First-principles data

Sr10CuFe4O20 (space group No. 87); HSE; calculated band gap in one spin channel: 2.29 eV
YPd6In5 (space group No. 65); r²SCAN; yttrium electric field gradient (V_zz): 1.51 ×10²¹ V/m²; η of the EFG at Y: 0.80